| compound | system | theory | remark | (-2/-3) charge transition level above the VBM of In0.5Ga0.5As [eV] |
|---|---|---|---|---|
| near-interface In vacancy at Al2O3 on cation-terminated In0.5Ga0.5As(001) | 6.4 Å into the In0.5Ga0.5As from interface 2, the lower cation-terminated (001) face of In0.5Ga0.5As against Al2O3, at a site bonded to 4 As | TASK | one site in one model; the same calculation in HSE06 missed its lab check | 0.70 |